First-principles data

RPBE + transition-state theory with a kT/h prefactor run on an O vacancy near the interface of SiO2 on Si0.5Ge0.5(001) strained to Si, 2.0 Å into the amorphous SiO2 from interface 1, total charge 0, reaction: Si-Si + HF → Si-F + H-Si (remark: one path at one site in one model; an end point may not be fully relaxed; more than one step, with one saddle converged; not checked against measurements) finished: log10(k_f/s⁻¹) with zero-point energy correction at 125 °C = 0.6, log10(k_f/s⁻¹) with zero-point energy correction at 400 °C = 5.9
HISS + transition-state theory with a kT/h prefactor run on threefold-coordinated Si atom bonded to two Si and one O, close to the HfO2/Si(001) interface, 0.4 Å into the Si from interface 1, the upper (001) face of Si against HfO2, total charge -1, reaction: Si-H → H in one of that atom's back bonds (remark: one path at one site in one model; a carrier stays in the bands, so the reacting atoms have another charge; the same calculation in HSE06 missed its lab check) finished: log10(k_f/s⁻¹) with zero-point energy correction at 125 °C = -13.6, log10(k_f/s⁻¹) with zero-point energy correction at 400 °C = -2.5
RPBE + transition-state theory with a kT/h prefactor run on an O vacancy near the interface of monoclinic HfO2(001) on amorphous SiO2, 6.0 Å into the amorphous SiO2 from interface 1, total charge 0, reaction: Si-Si + HF → Si-F + H-Si (remark: one path at one site in one model; not checked against measurements) finished: log10(k_f/s⁻¹) with zero-point energy correction at 125 °C = -8.0, log10(k_f/s⁻¹) with zero-point energy correction at 400 °C = 0.8, decadic logarithm of the ZPVE-corrected rate constant of the reverse reaction in s⁻¹ at 125 °C = -18.6, decadic logarithm of the ZPVE-corrected rate constant of the reverse reaction in s⁻¹ at 400 °C = -5.5
r²SCAN + transition-state theory with a kT/h prefactor run on an O vacancy near the interface of SiO2 on Si(001), 0.0 Å into the Si from interface 1, total charge 0, reaction: among the atoms of Si-Si + HCl, a step that breaks Si-Si and Cl-H and forms Si-H, Si-H and Si-Cl (remark: one path at one site in one model; a more direct path may be much lower; not checked against measurements) finished: log10(k_f/s⁻¹) with zero-point energy correction at 125 °C = -0.1, log10(k_f/s⁻¹) with zero-point energy correction at 400 °C = 5.4, decadic logarithm of the ZPVE-corrected rate constant of the reverse reaction in s⁻¹ at 125 °C = 6.7, decadic logarithm of the ZPVE-corrected rate constant of the reverse reaction in s⁻¹ at 400 °C = 9.5
r²SCAN + transition-state theory with a kT/h prefactor run on an O vacancy near the interface of amorphous La2O3 on amorphous HfO2, 5.4 Å into the amorphous HfO2 from interface 1, total charge +1, reaction: H in the O vacancy → the vacancy + H on a nearby anion (remark: one path at one site in one model; a higher saddle may be missing; not checked against measurements) finished: log10(k_f/s⁻¹) with zero-point energy correction at 125 °C = -31.3, log10(k_f/s⁻¹) with zero-point energy correction at 400 °C = -13.0, decadic logarithm of the ZPVE-corrected rate constant of the reverse reaction in s⁻¹ at 125 °C = 4.8, decadic logarithm of the ZPVE-corrected rate constant of the reverse reaction in s⁻¹ at 400 °C = 8.4
r²SCAN + transition-state theory with a kT/h prefactor run on V_O near the SiO2/4H-SiC interface, polar (0001) and (000-1) faces, 3.1 Å into the amorphous SiO2 from interface 1, the Si face, (0001), of 4H-SiC against SiO2, total charge 0, reaction: Si-Si + NH3 → Si-NH2 + H-Si (remark: one path at one site in one model; the bonds that change differ from those named; an end point may not be fully relaxed; the reactants have a lower arrangement; not checked against measurements) finished: log10(k_f/s⁻¹) with zero-point energy correction at 125 °C = -0.5, log10(k_f/s⁻¹) with zero-point energy correction at 400 °C = 5.2
HSE06+D3(BJ) + transition-state theory with a kT/h prefactor run on O dangling bond backed by a single Al near the interface of amorphous Al2O3 deposited on monolayer WSe2, 1.1 Å into the amorphous Al2O3 from interface 2, total charge 0, reaction: O-H → bare O + H on a nearby anion (remark: one path at one site in one model; not checked against measurements) finished: log10(k_f/s⁻¹) with zero-point energy correction at 125 °C = 1.5, log10(k_f/s⁻¹) with zero-point energy correction at 400 °C = 6.4
RPBE + transition-state theory with a kT/h prefactor run on a Ge dangling bond (backed by two Ge and one O) near the interface of GeO2 on Ge(001), 0.9 Å into the Ge from interface 1, total charge 0, reaction: among the atoms of Ge-H + HCl, a step that breaks Ge-H and O-H and forms Ge-Cl and H-H (remark: one path at one site in one model; a more direct path may be much lower; not checked against measurements) finished: log10(k_f/s⁻¹) with zero-point energy correction at 125 °C = 0.1, log10(k_f/s⁻¹) with zero-point energy correction at 400 °C = 5.5
HISS + transition-state theory with a kT/h prefactor run on vacant O site near the interface of SiO2 on the (001) surface of Si0.75Ge0.25 strained to Si, 2.0 Å into the amorphous SiO2 from interface 1, total charge 0, reaction: Si-Si + HCl → Si-Cl + H-Si (remark: one path at one site in one model; may include a change elsewhere in the stack; not checked against measurements) finished: log10(k_f/s⁻¹) with zero-point energy correction at 125 °C = -0.4, log10(k_f/s⁻¹) with zero-point energy correction at 400 °C = 5.2, decadic logarithm of the ZPVE-corrected rate constant of the reverse reaction in s⁻¹ at 125 °C = -20.7, decadic logarithm of the ZPVE-corrected rate constant of the reverse reaction in s⁻¹ at 400 °C = -6.7
HISS + transition-state theory with a kT/h prefactor run on a regular Zr-O bond near the interface of monoclinic ZrO2(001) on amorphous SiO2, 0.3 Å into the monoclinic ZrO2 from interface 1, total charge 0, reaction: Zr-O + H2 → Zr-H + H-O (remark: one path at one site in one model; not checked against measurements) finished: log10(k_f/s⁻¹) with zero-point energy correction at 125 °C = -9.6, log10(k_f/s⁻¹) with zero-point energy correction at 400 °C = -0.2, decadic logarithm of the ZPVE-corrected rate constant of the reverse reaction in s⁻¹ at 125 °C = 6.4, decadic logarithm of the ZPVE-corrected rate constant of the reverse reaction in s⁻¹ at 400 °C = 9.3